Calculated properties

crystal & space group & case & theory & density of states within about 0.2 eV of the Fermi level [states/eV per atom] \\
\hline
VNb4C5 & C2/m & (110) surface plane, 11.8 Å slab & GGA-PBEsol & 0.361 \\